DFT results

## bare monoclinic HfO2(-111), C atom (in C6H4N3; bonded to N and 2 C; one of 2 alike) of reacted benzotriazole (split into C6H4N3 (on Hf) and H (on O)), coverage 0.76 per nm²
PBEsol ΔSCF on r2SCAN+rVV10 geometries results
remark: not checked against measurements; other products may be lower
core-level C 1s binding-energy shift (relative to C bonded to N and 2 C in gaseous benzotriazole, a mean over 2 such atoms): -1.25 eV

## amorphous SiO2 after drying, with 1.4 free OH/nm² and exposed, strained Si centers, C atom (bonded to 3 H and Hf) of intact adsorbed HfCp2Me2, adsorbate coverage of 0.69 per nm²
HSE06 ΔSCF on r2SCAN+rVV10 geometries results
remark: not checked against measurements; one small patch, and a learned potential made the glass; the surface is metastable, as it has a lower form; partly dissociated, with a bond stretched by over 18%; at best metastable, as a reacted form is lower
core-level C 1s binding-energy shift (relative to C bonded to 3 H and Hf in gaseous HfCp2Me2): 1.62 eV

## hydroxyl-terminated α-Al2O3(0001) at a bridging OH coverage of 15.3 nm⁻², C atom (in CH3AlClO3; bonded to 3 H and O) of the adsorbed product of the step O-AlMeCl* + O3 → O-AlCl(OOOMe)* (earlier: AlMe2Cl monomer binds at O-H and loses Me as CH4), adsorbate coverage of 0.73 per nm²
HSE06 ΔSCF on r2SCAN+rVV10 geometries results
remark: not checked against measurements; the product may have lower forms
core-level C 1s binding-energy shift (relative to C bonded to 3 H and Al in gaseous AlMe2Cl): 0.60 eV

## bare Ge(100) in the p(2×2) buckled-dimer reconstruction, C atom (in C9H17N2Zr; bonded to H, 2 C and Zr; one of 5 alike) of the adsorbed product of the step ZrCp(NMe2)3 → Zr(C5H5)(NMe2)2* + NMe2*, adsorbate coverage of 0.78 per nm²
r2SCAN ΔSCF on r2SCAN+rVV10 geometries results
remark: not checked against measurements; the product may have lower forms; less sure, as electrons probably drifted into a level that the hole pulls down
core-level C 1s binding-energy shift (relative to C bonded to H, 2 C and Zr in gaseous ZrCp(NMe2)3): 0.12 eV
final-state (screening) part of the C 1s shift (relative to C bonded to H, 2 C and Zr in gaseous ZrCp(NMe2)3): -1.52 eV

## Ru(0001) with 1 ML of H in fcc sites, C atom (in C16H41HfN4, which has no bond to the surface; bonded to 2 H, N and C; C-N 1.50 Å, C-C 1.52 Å; one of 3 alike) of reacted Hf(NEt2)4 (turned into C16H41HfN4 (with H from the slab, with no bond to the surface)), adsorbate coverage of 0.63 per nm²
PBEsol ΔSCF on r2SCAN+rVV10 geometries results
remark: not checked against measurements; other products may be lower; the hole is probably overscreened in this small cell
core-level C 1s binding-energy shift (relative to C bonded to 2 H, N and C in gaseous Hf(NEt2)4, a mean over 8 such atoms, after adding the adsorbate-free surface's work function): 1.15 eV

## bare cubic TaN(100), distorted, C atom (bonded to 3 H and N; one of 8 alike) of intact adsorbed Hf(NMe2)4, coverage 0.65 per nm²
r2SCAN ΔSCF on r2SCAN+rVV10 geometries results
remark: not checked against measurements; the thin slab distorts; the surface is metastable, as it has a lower form; the slab is probably too thin, so it may be 0.4 eV off; the hole is probably overscreened in this small cell; a charge-transfer final state, so the main line may lie higher
core-level C 1s binding-energy shift (relative to C bonded to 3 H and N in gaseous Hf(NMe2)4, a mean over 8 such atoms, after adding the adsorbate-free surface's work function): -0.44 eV
final-state (screening) part of the C 1s shift (relative to C bonded to 3 H and N in gaseous Hf(NMe2)4, a mean over 8 such atoms, after adding the adsorbate-free surface's work function): -1.36 eV

## bare NiAl(110) surface, C atom (in a molecule with no bond to the surface; bonded to 3 C and Pt) of intact adsorbed Pt(MeCp)Me3, adsorbate coverage of 1.08 per nm²
r2SCAN ΔSCF on r2SCAN+rVV10 geometries results
remark: not checked against measurements; a charge-transfer final state, so the main line may lie higher
core-level C 1s binding-energy shift (relative to C bonded to 3 C and Pt in gaseous Pt(MeCp)Me3, after adding the adsorbate-free surface's work function): -0.70 eV
final-state (screening) part of the C 1s shift (relative to C bonded to 3 C and Pt in gaseous Pt(MeCp)Me3, after adding the adsorbate-free surface's work function): -1.41 eV

## clean W(110), C atom (bonded to H and 2 C, and to W of the surface; one of 2 alike) of intact adsorbed Pt(MeCp)Me3, adsorbate coverage of 0.88 per nm²
PBEsol ΔSCF on r2SCAN+rVV10 geometries results
remark: not checked against measurements; partly dissociated, with a bond stretched by over 18%; at best metastable, as a reacted form is lower
core-level C 1s binding-energy shift (relative to C bonded to H, 2 C and Pt in gaseous Pt(MeCp)Me3, C-C 1.43 Å, C-Pt 2.33 Å, after adding the adsorbate-free surface's work function): -1.39 eV

## bare TiN(100), C atom (in CH3O; bonded to 3 H and O) of the adsorbed product of the step MeOH → OMe* + H* (MeOH dissociates at a bond to H), coverage 0.86 per nm²
PBEsol ΔSCF on r2SCAN+rVV10 geometries results
remark: not checked against measurements; the program warned about the relaxation's electronic state; the product may have lower forms; the hole is probably overscreened in this small cell
core-level C 1s binding-energy shift (relative to C bonded to 3 H and O in gaseous MeOH, after adding the adsorbate-free surface's work function): -2.92 eV

## Ir(111) surface with a 1/4 ML (2×2) oxygen overlayer in fcc hollow sites, C atom (bonded to H and 2 C, and to Ir of the surface; one of 3 alike) of intact adsorbed CpH, adsorbate coverage of 0.98 per nm²
RPBE ΔSCF on r2SCAN+rVV10 geometries results
remark: not checked against measurements; a bond of the surface opens
core-level C 1s binding-energy shift (relative to C bonded to H and 2 C in gaseous CpH, a mean over 3 such atoms, after adding the adsorbate-free surface's work function): -0.86 eV

## bare 4H-SiC(11-20), C atom (in CH3In; bonded to 3 H and In) of reacted InMe3 (split into CH3In (on C and Si), CH3 (on Si) and CH3 (on C)), adsorbate coverage of 0.93 per nm²
PBEsol ΔSCF on r2SCAN+rVV10 geometries results
remark: not checked against measurements; other products may be lower
core-level C 1s binding-energy shift (relative to C bonded to 3 H and In in gaseous InMe3): -0.54 eV

## OH/H-terminated Si(100)-(2×1) (one of each per dimer, all OH on the same side of the dimer row), C atom (in a molecule with no bond to the surface; bonded to 3 H and O) of intact adsorbed SiMe3(OMe), adsorbate coverage of 0.85 per nm²
HSE06 ΔSCF on r2SCAN+rVV10 geometries results
remark: not checked against measurements; the surface is metastable, as it has a lower form
core-level C 1s binding-energy shift (relative to C bonded to 3 H and O in gaseous SiMe3(OMe)): -0.28 eV